Simulation summary

[PBEsol] Sr2Mn2SnO8 (space group #12) (remark: doubtful): direction-averaged hole mass m_h (harmonic mean) = 8.861 mₑ
[OFR2] Mg3SnSTe3 (space group Cm): direction-averaged hole mass m_h (harmonic mean) = 0.370 mₑ, median energy of optical transitions = 3.466 eV
[r2SCAN+D3(BJ)] Hf2ZrS3Se3 (space group #146): direction-averaged hole mass m_h (harmonic mean) = 0.334 mₑ
[PBEsol] LuScTa2O8 (space group #3) (remark: doubtful): direction-averaged hole mass m_h (harmonic mean) = 2.065 mₑ
[LDA] RbNa4I5 (space group C2/m): direction-averaged hole mass m_h (harmonic mean) = 0.849 mₑ
[LDA] Ba2Ca2SbBiS (space group #107) (remark: doubtful): direction-averaged hole mass m_h (harmonic mean) = 0.179 mₑ
[r2SCAN+rVV10] Mn3PtS8 (space group #166), 2D sheet, 1-layer slab: direction-averaged hole mass m_h (harmonic mean) = 0.745 mₑ, largest local spin magnetic moment μ_spin = 3.126 Bohr magnetons
[LAK] HfMo2O8 (space group #164), 2D sheet, 1-layer slab (remark: doubtful): direction-averaged hole mass m_h (harmonic mean) = 5.904 mₑ
[LDA] Hf2S3Se (space group Pm), sheet, 1 layer: direction-averaged hole mass m_h (harmonic mean) = 0.210 mₑ
[HSE06+D3] HfP2O6Cl2 (space group P-3m1) (remark: doubtful: two programs disagree under rev-vdW-DF2): direction-averaged hole mass m_h (harmonic mean) = 3.170 mₑ
[PBEsol] CsS (space group #189): direction-averaged hole mass m_h (harmonic mean) = 1.683 mₑ
[PBEsol] Na2CdBr2Cl2 (space group #65) (remark: doubtful): direction-averaged hole mass m_h (harmonic mean) = 1.205 mₑ
[HSEsol] CsRbNaAs (space group #186) (remark: doubtful): direction-averaged hole mass m_h (harmonic mean) = 0.989 mₑ
[PBEsol+D3] ordered Ga0.5Al0.5Se0.5S0.5 (space group #156), 2D sheet, 2-layer stack: direction-averaged hole mass m_h (harmonic mean) = 3.448 mₑ
[PBEsol+D3(BJ)] SnSiGeSe6 (space group C2) (remark: doubtful): direction-averaged hole mass m_h (harmonic mean) = 1.020 mₑ
[TM] HfZrN2O (space group #107) (remark: doubtful): direction-averaged hole mass m_h (harmonic mean) = 0.599 mₑ